formula & system & functional & remark & share of the named motion in the band [%] \\
\hline
β-Si3N4(0001) with 6.0 NH2 and 6.0 NH per nm² & band of the rock of CH3 bonded to N (mixed with the antisymmetric deformation of CH3 bonded to N; the highest in wavenumber of 4 such; one mode per cell) at the reacting site after the step N-H* + SiMe3(NMe2) → N-SiMe2(NMe2)* + CH4, 1.5 nm² cell & r2SCAN+rVV10 & the product may have lower forms & 59 \\
amorphous SiO$_2$ surface with 4.1 OH groups per nm² & band of the skeletal bend at N bonded to two C and Hf (mixed with the skeletal bend at Hf bonded to five C, two N and O; one mode per cell) at the reacting site before the step O-H* + O-Hf(C5H5)(NMe2)2* → (O)2Hf(C5H5)(NMe2)* + HNMe2 (earlier: HfCp(NMe2)3 binds at O-H and loses NMe2 as HNMe2), 1.5 nm² per periodic cell & r2SCAN+rVV10 & one small patch, and a learned potential made the glass; less sure, as it couples to atoms that were held & 47 \\
bare (-111) surface of monoclinic HfO$_2$ & band of the skeletal bend at Hf bonded to three Cl and two O (mixed with the antisymmetric Hf-O stretch of O bonded to three Hf; skeletal bend at Hf bonded to Cl and six O; the higher in wavenumber of 2 such; one mode per cell) at the reacting site after the step HfCl4 → HfCl3* + Cl*, 1.3 nm² per periodic cell & r2SCAN+rVV10 & the product may have lower forms; less sure, as it couples to atoms that were held & 35 \\
otherwise H-covered Si(001)-2×1 & band of the umbrella of GeH3 bonded to Ge (mixed with the umbrella of GeH3 bonded to Si; one mode per cell) at the reacting site after the step Ge2H6(g) → GeH3* + GeH3* (at neighbouring atoms of two dimers in one row (bare Si and bare Ge)), 2.4 nm² cell & r2SCAN+rVV10 & the product may have lower forms & 56 \\